First-principles data

crystal	space group	system	method	combined contribution of all magnesium atoms to the net spin magnetisation [electrons]	combined contribution of all oxygen atoms to the net spin magnetisation [electrons]	combined contribution of all osmium atoms to the net spin magnetisation [electrons]
magnesia	Fm-3m, No. 225	Os atom occupying a Mg lattice site, charge -1, spin 1/2, about D4h symmetry	DD-PBE0 on HSE06 geometries	0.03	0.23	0.74